First-principles data

* Cd$_5$HgS$_3$Se$_3$ (Cm), point defect Ga$_{\mathrm{Cd}}$ (site 1 of 5), 1 in 15: DFT-HSE06 calculated widest gap near the Fermi level 1.320 eV, calculated gap between filled and empty levels 0.000 eV
* Sc$_2$Au$_2$Zn$_3$ (C2/m), point defect V$_{\mathrm{Sc}}^{0}$, 28-atom cell, from the pure elements: PET-OMat-S (machine-learned potential) formation energy 2.46 eV
* ZrRuIn, (010) film, about 12 Å thick ({001} on the underlying tetragonal axes), with Zn for the outermost In: DFT-HSE06 work function 2.87 eV
* LiCrBr4 (P2/m), sheet, 2 layers: TASK ionization energy 6.81 eV